Calculations on Na-substituted SrTiO3 perovskite (2 Na replacing Sr, 1 O vacancy, 8-f.u. cell) (lowest arrangement found, stress-free, space group P1, pseudocubic axes a ≤ b ≤ c) with PBEsol (remark: not checked against measurements; its symmetry isn't settled) yield a cell length a of 3.868 Å, a lattice constant b of 3.877 Å, a unit cell parameter c of 3.897 Å, a volume per formula unit of 58.44 Å³, an average inter-octahedral bond angle at the shared anions of 170.6 ° and a largest departure of a unit-cell angle from 90° of 0.1 °.

With LDA, we obtain for perovskite NaTaO3 ((110) film at -2% biaxial strain, space group Pnma, pseudocubic axes a ≤ b) (remark: not checked against measurements) a cell length a of 3.841 Å, a lattice constant b of 3.841 Å, a unit cell parameter c of 3.770 Å, a volume per formula unit of 55.57 Å³, an average inter-octahedral bond angle at the shared anions of 152.6 ° and a largest departure of a unit-cell angle from 90° of 2.1 °.

Calculations on Zr-substituted Zn0.67Mg0.33O in the zinc blende structure, 4.17% of cation sites, charge-balanced by empty cation sites (4.17% of cation sites) (stress-free, one quasi-random Zn28Mg16Zr2O48 cell) with LDA (remark: not checked against measurements) yield an a-axis lattice parameter of 4.499 Å.

Calculations on the polar Pca2₁ phase of Hf0.25Zr0.75O2 with 3.12 cat.% Mg and compensating vacancies on 1.56% of O sites (stress-free, one quasi-random Zr24Hf7MgO63 cell) with HSE06 (remark: not checked against measurements) yield an a-axis lattice parameter of 5.255 Å, a b of 5.050 Å and a c lattice parameter of 5.088 Å.

Calculations on Zn-Ge co-doped h-BN-like GaN (8.33% Zn, 8.33% Ge of cation sites), constrained to be planar (stress-free, one quasi-random Ga40Zn4Ge4N48 cell) with r²SCAN (remark: not checked against measurements) yield an a-axis lattice parameter of 3.304 Å and a c lattice parameter of 4.736 Å.

With r2SCAN+rVV10, we obtain for Mg/W co-substituted Pca2₁ Hf0.5Zr0.5O2 (Mg on 6.25% of cation sites, W on 6.25% of cation sites) (stress-free, one quasi-random Hf14Zr14Mg2W2O64 cell) (remark: not checked against measurements) an a-axis lattice parameter of 5.241 Å, a b of 5.015 Å and a c lattice parameter of 5.050 Å.

Calculations on ZnO (P6_3mc, hexagonal) (wurtzite structure, under a constant hydrostatic tension of 2 GPa) with PBEsol yield an a-axis length of 3.247 Å and a unit-cell parameter c of 5.243 Å.

With r2SCAN+rVV10, we obtain for polar orthorhombic (Pca21) Hf0.5Zr0.5O2 with Se on 6.25% of the anion sites (stress-free, one quasi-random Hf16Zr16O60Se4 cell) (remark: not checked against measurements) an a-axis lattice parameter of 5.308 Å, a b of 5.163 Å and a c lattice parameter of 5.106 Å.

Calculations on wurtzite Al0.67Sc0.33N alloyed with Ca and Ti at 8.33% and 8.33% of the cation sites, respectively (stress-free, one quasi-random Al24Sc16Ti4Ca4N48 cell) with PBEsol (remark: not checked against measurements) yield an a-axis lattice parameter of 3.367 Å and a c lattice parameter of 4.913 Å.

Calculations on Mg-Si co-doped h-BN-like AlN (8.33% Mg, 8.33% Si of cation sites), constrained to be planar (clamped to the wurtzite phase's (0001) plane at -3% biaxial strain, one quasi-random Al40Mg4Si4N48 cell) with r2SCAN+rVV10 (remark: not checked against measurements) yield an a-axis lattice parameter of 3.016 Å and a c lattice parameter of 4.691 Å.

With LDA, we obtain for Zn-Ti co-doped h-BN-like GaN (8.33% Zn, 8.33% Ti of cation sites), constrained to be planar (clamped to the wurtzite phase's (0001) plane at 0% biaxial strain, one quasi-random Ga40Zn4Ti4N48 cell) (remark: not checked against measurements) an a-axis lattice parameter of 3.169 Å and a c lattice parameter of 4.915 Å.

With r²SCAN, we obtain for rs-AlN with 4.17 cation% Fe (stress-free, one quasi-random Al46Fe2N48 cell) (remark: not checked against measurements) an a-axis lattice parameter of 4.050 Å.